vdW-DF-cx run on ScRhPt₂ (P4/mmm, no. 123), neutral platinum-site vacancy, 32-atom cell, from the pure elements (remark: doubtful: it includes the strain energy of another functional's geometry) finished: energy of formation = 2.80 eV
MS0 run on (110)-oriented BaAg₂Sb₂ surface (P4/nmm, no. 129), 7.2 Å film (remark: doubtful: it includes the strain energy of another functional's geometry) finished: surface energy σ = 0.62 J/m²
TPSS run on cubic Laves phase NbCr₂, niobium-site copper, 1 in 8 finished: mean density of states in a window of roughly ±0.4 eV centred on E_F = 0.916 states/eV per atom
HISS run on Hf3O (P6322), (11-20) surface, 11.0 Å film finished: workfunction = 3.41 eV
r²SCAN run on Ta2WMo (F-43m) finished: mean density of states in a window of roughly ±0.4 eV centred on E_F = 0.717 states/eV per atom
GGA-PBEsol run on NbNi₂, film with its surfaces parallel to the (001) planes, about 11 Å thick (on the ordered crystal's own axes), with W for the outermost Nb finished: computed energy band gap = 0.00 eV
r²SCAN run on CoNi₃Al₃ (Imm2, no. 44) finished: formation energy from the elements = -0.34 eV/atom
r2SCAN+rVV10 run on Mg3Y3IrPt2 (P31m), neutral N interstitial, 27-atom cell, from the pure elements finished: energy of formation = -1.47 eV
HSE run on PtSe₂ (R3̄m, no. 166), platinum-site bismuth, 1 in 8 finished: computed widest gap in the density of states around E_F = 0.294 eV, computed E_gap (HOMO-LUMO) = 0.000 eV [lab value: PtSe2 (1T, P-3m1): band gap = 0.62 eV (film, bilayer, scanning tunneling spectroscopy)]
r2SCAN+rVV10 run on (101)-oriented VNi surface (P4/nmm, no. 129), 10.3 Å film finished: mean density of states in a window of roughly ±0.2 eV centred on E_F = 1.059 states/eV per atom
HSE run on Pb₆S₅Se (P3̄m1, no. 164), sulfur-site tellurium (site 2 of 3), 1 in 15 (remark: doubtful: it includes the strain energy of another functional's geometry) finished: energy of substitution = 0.51 eV
HSE run on Zr₆RuTe₂ (P31m, no. 157) finished: mean density of states in a window of roughly ±0.4 eV centred on E_F = 0.542 states/eV per atom
WC run on CaLaPdAu (F4̄3m, no. 216) finished: mean density of states in a window of roughly ±0.2 eV centred on E_F = 0.616 states/eV per atom, mean carrier speed at the Fermi energy = 5.559 10⁵ m/s
LDA run on (112̄0)-oriented PdAu₂ surface (R3̄m, no. 166), 4.3 Å film finished: workfunction = 5.36 eV
HSE run on (100)-oriented GdNi₄As₂ surface (P4₂/mnm, no. 136), 7.2 Å film finished: mean density of states in a window of roughly ±0.2 eV centred on E_F = 0.177 states/eV per atom, degree of spin polarisation around E_F = 70.26 %, largest on-site spin moment = 7.130 Bohr magnetons
r²SCAN run on (100)-oriented CaRuP surface (P4/nmm, no. 129), 12.1 Å film finished: avg. NN distance r_NN = 2.508 Å, distance between the top and bottom atomic planes of the slab = 11.17 Å, shortest interatomic contact = 2.295 Å